Within GLLB-SC, Ba4HfZr3O12 [Im-3m] (+2% biaxial strain in the (001) plane) is found to have a CBM effective mass of 0.58 m0.
A free-standing 2D crystal of GeSb2SeTe3 (+2% uniaxial strain along a shortest lattice vector, other dimensions held) was studied in PBE0@PBE, where its calculated lowest direct band-gap energy E_dir equals 1.728 eV.
CsTlF3 [Fm-3m] (-0.8% biaxial strain in the (110) plane) was studied in DFT (PBEsol), where its strain energy E_s equals 0.352 meV atom⁻¹ and its mean in-plane stress (negative in compression) equals -0.411 GPa.
Li3Ho2GdPb3 [Imm2] was studied in PBE+U, where its length of lattice vector a equals 4.801 angstrom, its b lattice parameter equals 21.80 angstrom and its c equals 8.331 angstrom.
Within DFT-LDA, Al3AsSb2 [Imm2] is found to have an average volume per atom of 27 Å³/atom.
KAlZr2O6 [Amm2] (started as Amm2) was studied in r2SCAN meta-GGA, where its calculated band-gap energy equals 3.6 eV.
Within optB88-vdW, NbW3Te8 [Pmm2] is found to have an average volume per atom of 28 Å³/atom.
Within SevenNet-0 (machine-learned potential), Li2TaNbO6 [R-3] (+1% uniaxial strain along [1-100]) is found to have a strain energy E_s of 0.603 meV atom⁻¹ and a uniaxial stress (+ tensile, − compressive) of 1.770 GPa.